[r2SCAN+rVV10] α-cristobalite SiO2(101) with 4.9 Si-H per nm², reaction Si-H* + BuSH → Si-SBu* + H2 (BuSH = butanethiol), 1.63 nm² cell: Bader partial charge on the reacting Si atom in the transition-state structure = 3.19 e, Bader partial charge on the reacting S atom in the transition-state structure = -0.43 e
[r2SCAN+rVV10] β-Si₃N₄(0001) slab capped with 6.0 NH₂/nm² and 6.0 NH/nm², etch step (*N)2(*NH)Si(OH) + HCl(g) → (*N)2(*NH)SiCl + H2O(g) (HCl replacing OH), 1.50 nm² cell (remark: charges from the smooth valence density): q_Bader(reacting Si) at the TS = 2.94 e, q_Bader(reacting O) at the TS = -1.34 e, q_Bader(reacting Cl) at the TS = -0.74 e, q_Bader(reacting H) at the TS = 0.65 e